Simulation summary

With r2SCAN, we obtain for interstitial B at the I2 stacking fault on (0001) in Ti (titanium) (P6₃/mmc) a nearest-neighbour distance of B at the lowest-energy site in the fault of 2.189 angstrom, a nearest-neighbor distance of B far from the fault of 2.159 angstrom and a relaxation volume far from the fault of 9.9 Å^3. Calculations on interstitial B at the 90° Shockley partial in Si (silicon) (Fd3̄m) (Burgers vector 1/6⟨112⟩, line along ⟨110⟩, glide plane (111), core structure: glide set, with the single-period reconstruction, one defect per 15.4 Å of line) with r2SCAN yield a shortest interatomic distance from B in the bulk crystal (charge state +1) of 2.02 angstrom and a Lowdin charge of B, bulk defect in charge state +1 of -0.68 e.